Simulation summary

compound	space group	system	method	remark	result
amorphous InGaZnO4 (cooled at 3 K/ps)	-	In atom (bonded to 5 O; 2.72 Å from the defect) at an O vacancy (charge +2; the missing O was bonded to 1 In, 1 Ga and 1 Zn; nearest metals Zn at 2.2 Å, Ga at 2.5 Å, In at 2.7 Å, Ga at 3.2 Å and In at 3.4 Å)	LAK on r2SCAN geometries	such values missed their lab check, which had only other elements; a learned potential made the glass	¹¹⁵In NMR quadrupolar coupling parameter C_Q -457 MHz
gaseous InCl2(OH)	-	name: dichloro(hydroxo)indium	B2GP-PLYP-D3(BJ)//ωB97X-D3(BJ)	not checked against measurements	first vertical ionization energy 11.82 eV; adiabatic ionization energy 10.65 eV; EA (vertical) 0.93 eV; adiabatic electron affinity 2.09 eV; anion VDE 3.19 eV
neutral Cl atom interacting with a neutral Ar atom in vacuum	-	lowest electronic state found, relative to the separated-atom limit	scalar-relativistic ωB97M-V	not checked against measurements	E_int at R = 1 Å 86.70 eV; E_int at R = 1.1 Å 56.10 eV; E_int at R = 1.2 Å 37.15 eV; E_int at R = 1.3 Å 25.47 eV; E_int at R = 1.4 Å 18.27 eV; E_int at R = 1.5 Å 13.26 eV
bare (110) face of molybdenum	-	reaction PhSH → S* + C6H5* + H* (in which further bonds part too; PhSH = benzenethiol), cell footprint 1.12 nm², gas pressure set to 10 Pa	transition-state theory on rev-vdW-DF2//r2SCAN+rVV10	this method missed its lab check on sticking probabilities; with estimated vibrations	lg(k/s⁻¹) for the reaction starting from the adsorbed state, 250 °C 8.4
cubic boron nitride	-	substitutional Fe on the B site (Fe(B)), charge q = 0, 2S = 5, n_def = 1×10²⁰ cm⁻³	HSE06 (partly with r2SCAN force constants) + T-matrix and Boltzmann transport	the same calculation in r2SCAN missed its lab check; leaves out scattering by the defect's spin or reorientation	relative decrease in lattice thermal conductivity κL at room temperature 59 %; added lattice thermal resistivity Δ(1/κL) at room temperature 1.6 m K/kW
gas-phase dissociative electron attachment e⁻ + Ru(PMe3) → Ru⁻ + PMe3	-	-	CCSD(T)//ωB97X-D3(BJ)	not checked against measurements; an atom's spin-orbit lowering may be too small	thermodynamic threshold energy at 0 K 0.59 eV
gaseous SbH2(OMe)	-	name: dihydrido(methoxo)antimony	ωB97X-D3(BJ)	-	E_ZPE 1.521 eV; lowest harmonic frequency 156 cm-1; maximum harmonic wavenumber ν̃_max 3114 cm-1
unfunctionalized TiN(100)	-	ordered monolayer of the thiol C12H26S (R-SH → RS* + ½ H2, R = dodecyl), Γ = 3.2 molecules nm⁻², 2/cell	optB88-vdW on rev-vdW-DF2 geometries	not checked against measurements	monolayer formation energy per molecule from the uncoated substrate and the vapor (negative values favorable) -2.56 eV
(0001) surface of fluorinated α-Al2O3, 15.3 F atoms/nm²	-	ligand transfer F* + SiCl2(CH3)2 → Cl* + SiFCl(CH3)2, which hands Cl to a top Al atom (originally bonded to 3 O and 3 F), 1.37 nm² surface cell	r2SCAN+rVV10	not checked against measurements; a surface atom is also pulled from its site; the product has a lower form	energy of reaction between the separated reactants and the separated products 2.82 eV; desorption energy of the product molecule 1.34 eV
hydroxylated β-Ga2O3(010), with 5.8 terminal OH and 5.8 bridging OH per nm²	-	etch step *Ga + *OH + HF(g) → *Ga-F + H2O(g) (HF turning OH into H2O), 1.37 nm² surface cell	r2SCAN+rVV10	-	position of the slab's highest occupied electronic level after the step and loss of any gaseous product (vacuum level set to zero) -7.27 eV; lowest unoccupied energy level of the slab relative to vacuum after the reaction step and removal of any gaseous product -3.90 eV; change in outward dipole moment per cell after the reaction step and removal of any gaseous product, relative to the surface before the step -0.29 e Å
bare (0001) face of ruthenium	-	reaction Hf(NO3)4 → HfN4O12* (with its ring open) at a full inhibitor layer of aniline (bound by aniline → C6H6N* + ½ H2; 1.9 per nm²), less one molecule per cell,, cell footprint 1.57 nm², gas pressure set to 10 Pa	transition-state theory on rev-vdW-DF2//r2SCAN+rVV10	not checked against measurements; from a constrained structure, not a true saddle; other bonds change too; with estimated vibrations	log₁₀ of the net reaction rate per surface site (s⁻¹) at 150 °C, side reactions ignored 4.1; log₁₀ of the net reaction rate per surface site (s⁻¹) at 250 °C, side reactions ignored 4.0; log₁₀ of the net reaction rate per surface site (s⁻¹) at 350 °C, side reactions ignored 4.0
gaseous Ta(NMe2)2	-	name: bis(dimethylamido)tantalum	ωB97M-V//ωB97X-D3(BJ)	-	GS spin multiplicity 2
Pb interstitial in a-Al2O3	-	ground-state site in each structural model, averaged over models	DD-PBE0 on r2SCAN geometries	not checked against measurements; a learned potential made the glass	transition level ε(+4/+2) measured from the VBM 1.46 eV
Ca-doped m-Hf0.5Zr0.5O2 (P21/c), 6.25 cat% Ca, with 3.12% compensating O vacancies	-	epitaxially strained to the (111) plane of the polar phase at +2% biaxial strain, in its own lowest-energy orientation, single Hf15Zr15Ca2O62 SQS	r2SCAN+rVV10	-	cell volume normalized per cation site 33.89 Å³; (σxx + σyy)/2 with z along the plane normal, tensile positive -2.1 GPa
cubic SrTiO3	Pm-3m	Al on Sr's site	r2SCAN with HSE06 band edges	this method missed its lab check	maximum stable charge state, q_max 1 e; lowest charge state that is stable 0.00 e
AbA BcB-stacked Janus bilayer MoSSe (S-Mo-Se/Se-Mo-S)	-	anions in capital letters, lowest plane first, field D/ε0 applied along the stacking axis, positive bottom to top, atoms not allowed to move, steps give the vacuum over the slab relative to that under it, omitting the drop the field alone would produce	rev-vdW-DF2	not checked against measurements	potential step at an applied field of 2 V/nm 2137.8 mV
amorphous SiO2 with 4.1 Si-CH3 per nm²	-	etch step (*O)3Si(CH3) + HF(g) + H2O(g) → (*O)2SiF(CH3) + *OH + H2O(g) (HF breaking the Si-O back bond, with H2O as the proton's relay), at the Si that starts bonded to O at 1.62, O at 1.64, O at 1.67 and C at 1.85 Å, whose 1.62 Å bond breaks, 1.45 nm² cell	rev-vdW-DF2//r2SCAN+rVV10	r2SCAN+rVV10 missed its lab check on barriers; a better way to the gas may need less; may include the release of crowding strain; one patch of a glass that a learned potential made; one site of one small amorphous model	ΔE_overall (maximum of later-state minus earlier-state energy, incl. desorption) 0.90 eV
one Zr atom on free-standing graphene with a six-atom hole (one ring) whose 6 rim atoms are replaced by N	-	-	RPBE on r2SCAN+rVV10 geometries	the same calculation in r2SCAN+rVV10 missed its lab check	maximum binding energy over all sites, relative to the free atom (positive = bound) 7.59 eV; energy at the most stable site relative to an adatom on the pristine sheet -6.20 eV
amorphous In-Ga-Zn oxide (In:Ga:Zn = 2:1:2)	-	In atom (bonded to 6 O at 2.08 to 2.63 Å), defect-free, quenched sample 2	r2SCAN with semicore states	such values missed their lab check, which had only other elements; a learned potential made the glass	¹¹⁵In NMR quadrupolar coupling parameter C_Q -141 MHz
neutral H atom interacting with a neutral P atom in vacuum	-	lowest-energy electronic solution found, classical scattering integral over the repulsive part of the pair potential, energy as ECM	scalar-relativistic Hartree-Fock	not checked against measurements	momentum-transport cross section for collisions at 100 eV 0.741 Å²; momentum-transport cross section for collisions at 300 eV 0.270 Å²; momentum-transport cross section for collisions at 1000 eV 0.0738 Å²; momentum-transport cross section for collisions at 3000 eV 0.0187 Å²
Ga-Zn-O in the amorphous phase (Ga:Zn at. ratio 1:2)	-	O vacancy (charge +1; the missing O was bonded to 1 Ga and 2 Zn; nearest metals Zn at 1.7 Å, Ga at 1.9 Å, Zn at 2.5 Å, Zn at 3.4 Å and Zn at 3.4 Å)	HSE06 on r2SCAN geometries	not checked against measurements; a learned potential made the glass; this form is never the stable one in HSE06	RMS field spread σB of the whole In, Ga and H EPR hyperfine pattern about its center of gravity 22.4 mT; root-mean-square width of the entire electron spin resonance spectrum arising from indium, gallium and hydrogen hyperfine interactions (neglecting the nucleus that broadens it most) 0.2 mT; spin participation ratio (as a fraction of a cell of about 160 atoms) 0.046
interstitial F at the coincidence interface of Al3Sc(111) with Ti(0001)	-	one solute atom per 0.87 nm², matched at 1:4 surface cells, rotated by 0°, Ti strained by -1.6% and -1.6%	PBEsol	the same calculation in r2SCAN missed its lab check; an idealized interface, with no sites tried inside the Ti; the conductor would break within itself first	Rice-Wang change in work of separation per solute atom, solute on the Ti fracture surface (negative if embrittling) -2.23 eV
dissociation of adsorbed HN(CH3)2 into adsorbed N(CH3)2 and H on W(110)	-	-	rev-vdW-DF2	not checked against measurements	ΔE of reaction with adsorbates at infinite separation -0.73 eV
SiH3OC(CH3)(CHC(CH3)(O))_ad → acac_ad + SiH3_ad on RhSi(011) (MnP prototype, Si termination, b < a < c)	-	acac: acetylacetonate	r2SCAN+rVV10//rev-vdW-DF2	the same calculation in rev-vdW-DF2 missed its lab check; a lower, chelated state may have been missed; DFT didn't follow the whole path	forward barrier Ea,fwd, referenced to the adsorbed reactant 0.85 eV